Simulation summary

compound	case	method	remark	result
amorphous InGaZnO4 with 6.9 OH per nm²	etch step *Ga + *OH + HF(g) + NH3(g) → *Ga-F + H2O(g) + NH3(g) (HF turning OH into H2O, with NH3 as the proton's relay, with its F going to Ga), 1.16 nm² cell	HSE06-D3(BJ)//r²SCAN+rVV10	not checked against measurements; one patch of a glass that a learned potential made; the product is barely a minimum; the surface is metastable, as it has a lower form	reaction energy from the separated reactants to the adsorbed products, before desorption -1.51 eV; desorption energy (E_des) of both product molecules 1.17 eV
wurtzite AlN with zirconium substituted on 6.25% of cation sites and a compensating cation-vacancy concentration of 2.08% of cation sites	(0001) film, -2% epitaxial strain, one Al₄₄Zr₃N₄₈ SQS supercell	DFT (r2SCAN)	not checked against measurements	longitudinal acoustic velocity along c (open circuit) 10.47 km s⁻¹
H-covered Si(100)-(2×1) at 1 ML (one H per dimer atom)	reaction Si-H* + MoO2Cl2 → Si-MoO2Cl* + HCl (ligand exchange on a hydrogen-ended surface), lateral cell area of 1.18 nm²	transition-state theory on rev-vdW-DF2//r²SCAN+rVV10	not checked against measurements	log10 of the reaction rate per free site in s⁻¹ from the gas at 1 Torr and 100 °C -10.6; log10 of the reaction rate per free site in s⁻¹ from the gas at 1 Torr and 200 °C -8.1; log10 of the reaction rate per free site in s⁻¹ from the gas at 1 Torr and 300 °C -6.5; log10 of the reaction rate per free site in s⁻¹ from the gas at 1 Torr and 400 °C -5.3; log10(k/s⁻¹) from the adsorbed state at 100 °C -3.2; log10(k/s⁻¹) from the adsorbed state at 200 °C 0.2
a free-standing (010) film of 6 cation layers cut from polar orthorhombic (Pca21) Hf0.5Zr0.5O2	polar axis c, Hf and Zr in alternate planes, with 1 HCl taken up on each face per 27 Å² cell	r²SCAN+rVV10	not checked against measurements; sensitive to the arrangement of H; the k-mesh can miss a band edge	bulk-referenced electron affinity (average of the two surfaces) 3.69 eV
wurtzite GaN with P on 4.17% of the anion sites	stress-free, Ga48P2N46 cell, single domain	DFT-LDA	not checked against measurements	piezoelectric coefficient e33 0.78 C m⁻²; piezoelectric coefficient e31 -0.42 C m⁻²; piezoelectric coefficient e15 -0.29 C m⁻²; e31,f -0.61 C m⁻²
Si2H6 adsorbed on bare TiN(100)	coverage 0.86 per nm², intact	RPBE	-	shortest Si_ads–N_surf bond distance 1.79 Å
reaction SiCl3CH3* → SiCl2CH3* + Cl* on Si-terminated ZrSi2(021) (axes c < a < b)	-	optB88-vdW//rev-vdW-DF2	not checked against measurements	reaction energy E_rxn, non-interacting separate adsorbates -1.46 eV
dissociative electron ionisation of an isolated OsOF₃ molecule into OsOF₂⁺, atomic fluorine and 2 outgoing electrons	-	PBE0-D3(BJ)//ωB97X-D3(BJ)	not checked against measurements	thermochemical reaction threshold ΔE(0 K) 13.38 eV